Compound & Symmetry & Theory & Result \\
\hline
YCoC & P4/mmm & DFT-r2SCAN & states at the Fermi level per eV per atom of its element (Y 4d) 0.17; states at the Fermi level per eV per atom of its element (Co 3d) 0.62; states at the Fermi level per eV per atom of its element (C 2p) 0.13 \\
ScRh4CuGa2 & P4/mmm & DFT-r2SCAN & states at the Fermi level per eV per atom of its element (Sc 3d) 0.17; states at the Fermi level per eV per atom of its element (Rh 4d) 0.51; states at the Fermi level per eV per atom of its element (Cu 3d) 0.27; states at the Fermi level per eV per atom of its element (Ga 4s) 0.018; states at the Fermi level per eV per atom of its element (Ga 4p) 0.14 \\
ScMnFeB2 & I-4m2 & DFT-r2SCAN & states at the Fermi level per eV per atom of its element (Sc 3d) 0.36; states at the Fermi level per eV per atom of its element (Mn 3d) 0.59; states at the Fermi level per eV per atom of its element (Fe 3d) 0.50; states at the Fermi level per eV per atom of its element (B 2p) 0.17 \\
Sc2Pt3Zn2 & C2/m & DFT-r2SCAN & states at the Fermi level per eV per atom of its element (Sc 3d) 0.64; states at the Fermi level per eV per atom of its element (Pt 5d) 0.15; states at the Fermi level per eV per atom of its element (Zn 3d) 0.008 \\
CaY3Se4 & Cmmm & DFT-r2SCAN & states at the Fermi level per eV per atom of its element (Ca 3d) 0.26; states at the Fermi level per eV per atom of its element (Y 4d) 0.88; states at the Fermi level per eV per atom of its element (Se 4p) 0.068 \\
Rh3InAl2 & P4/mmm & DFT-r2SCAN & states at the Fermi level per eV per atom of its element (Rh 4d) 0.36; states at the Fermi level per eV per atom of its element (In 5s) 0.013; states at the Fermi level per eV per atom of its element (In 5p) 0.19; states at the Fermi level per eV per atom of its element (Al 3p) 0.13 \\
Tl2Cr2GeTe6 & C2/m & r²SCAN+rVV10 & states at the Fermi level per eV per atom of its element (Tl 6s) 0.14; states at the Fermi level per eV per atom of its element (Tl 6p) 0.073; states at the Fermi level per eV per atom of its element (Cr 3d) 0.19; states at the Fermi level per eV per atom of its element (Ge 4s) 0.19; states at the Fermi level per eV per atom of its element (Ge 4p) 0.045; states at the Fermi level per eV per atom of its element (Te 5s) 0.006 \\
Rb2PuTa2O7 & I4/mmm & r²SCAN+U & states at the Fermi level per eV per atom of its element (Pu 6d) 0.039; states at the Fermi level per eV per atom of its element (Pu 5f) 3.22; states at the Fermi level per eV per atom of its element (Ta 5d) 0.32; states at the Fermi level per eV per atom of its element (O 2p) 0.024 \\
Zr2AuGe2 & P4/mbm & DFT-r2SCAN & states at the Fermi level per eV per atom of its element (Zr 4d) 0.64; states at the Fermi level per eV per atom of its element (Au 5d) 0.075; states at the Fermi level per eV per atom of its element (Ge 4s) 0.006; states at the Fermi level per eV per atom of its element (Ge 4p) 0.095 \\
Sc3TiNb3N8 & R-3m & DFT-r2SCAN & states at the Fermi level per eV per atom of its element (Sc 3d) 0.16; states at the Fermi level per eV per atom of its element (Ti 3d) 0.32; states at the Fermi level per eV per atom of its element (Nb 4d) 0.59; states at the Fermi level per eV per atom of its element (N 2p) 0.10 \\
Sc5Sb & Cmmm & DFT-r2SCAN & states at the Fermi level per eV per atom of its element (Sc 3d) 0.98; states at the Fermi level per eV per atom of its element (Sb 5s) 0.006; states at the Fermi level per eV per atom of its element (Sb 5p) 0.10 \\
SrAu4In6 & I-42m & DFT-r2SCAN & states at the Fermi level per eV per atom of its element (Sr 4d) 0.34; states at the Fermi level per eV per atom of its element (Au 5d) 0.099; states at the Fermi level per eV per atom of its element (In 5s) 0.13; states at the Fermi level per eV per atom of its element (In 5p) 0.44 \\
Rb3Ag2PdBr9 & P-3m1 & r²SCAN+rVV10 & states at the Fermi level per eV per atom of its element (Ag 4d) 0.29; states at the Fermi level per eV per atom of its element (Pd 4d) 0.47; states at the Fermi level per eV per atom of its element (Br 4p) 0.23 \\
SrScIn2 & P4/mmm & DFT-r2SCAN & states at the Fermi level per eV per atom of its element (Sr 4d) 0.45; states at the Fermi level per eV per atom of its element (Sc 3d) 0.94; states at the Fermi level per eV per atom of its element (In 5s) 0.052; states at the Fermi level per eV per atom of its element (In 5p) 0.37 \\
La2ScSb2 & P4/mbm & r²SCAN+rVV10 & states at the Fermi level per eV per atom of its element (La 5d) 0.96; states at the Fermi level per eV per atom of its element (La 4f) 0.087; states at the Fermi level per eV per atom of its element (Sc 3d) 1.78; states at the Fermi level per eV per atom of its element (Sb 5s) 0.008; states at the Fermi level per eV per atom of its element (Sb 5p) 0.073 \\
Y4ScTe5 & I4/mmm & r²SCAN+rVV10 & states at the Fermi level per eV per atom of its element (Y 4d) 0.69; states at the Fermi level per eV per atom of its element (Sc 3d) 1.00; states at the Fermi level per eV per atom of its element (Te 5s) 0.007; states at the Fermi level per eV per atom of its element (Te 5p) 0.073 \\
YCu5Au7 & Imm2 & DFT-r2SCAN & states at the Fermi level per eV per atom of its element (Y 4d) 0.57; states at the Fermi level per eV per atom of its element (Cu 3d) 0.11; states at the Fermi level per eV per atom of its element (Au 5d) 0.074 \\
Sc2NiPt & P4/mmm & DFT-r2SCAN & states at the Fermi level per eV per atom of its element (Sc 3d) 0.51; states at the Fermi level per eV per atom of its element (Ni 3d) 0.54; states at the Fermi level per eV per atom of its element (Pt 5d) 0.21 \\
AgSn4Se8 & R-3m & r²SCAN+rVV10 & states at the Fermi level per eV per atom of its element (Ag 4d) 0.037; states at the Fermi level per eV per atom of its element (Sn 5s) 0.16; states at the Fermi level per eV per atom of its element (Sn 5p) 0.020; states at the Fermi level per eV per atom of its element (Se 4p) 0.14 \\
LiPtGa2 & Fm-3m & DFT-r2SCAN & states at the Fermi level per eV per atom of its element (Pt 5d) 0.15; states at the Fermi level per eV per atom of its element (Ga 4s) 0.041; states at the Fermi level per eV per atom of its element (Ga 4p) 0.28 \\
BaSrGa4 & P6/mmm & DFT-r2SCAN & states at the Fermi level per eV per atom of its element (Ba 5d) 0.57; states at the Fermi level per eV per atom of its element (Sr 4d) 0.43; states at the Fermi level per eV per atom of its element (Ga 4s) 0.007; states at the Fermi level per eV per atom of its element (Ga 4p) 0.46 \\
Y6Ru5Ga & Immm & DFT-r2SCAN & states at the Fermi level per eV per atom of its element (Y 4d) 0.23; states at the Fermi level per eV per atom of its element (Ru 4d) 0.30; states at the Fermi level per eV per atom of its element (Ga 4s) 0.035; states at the Fermi level per eV per atom of its element (Ga 4p) 0.28 \\
TiNb2S6 & C2/m & r²SCAN+rVV10 & states at the Fermi level per eV per atom of its element (Ti 3d) 0.61; states at the Fermi level per eV per atom of its element (Nb 4d) 1.22; states at the Fermi level per eV per atom of its element (S 3p) 0.20 \\
Ca2ZnIn5 & I4/mmm & DFT-r2SCAN & states at the Fermi level per eV per atom of its element (Ca 3d) 0.48; states at the Fermi level per eV per atom of its element (Zn 3d) 0.008; states at the Fermi level per eV per atom of its element (In 5s) 0.066; states at the Fermi level per eV per atom of its element (In 5p) 0.36 \\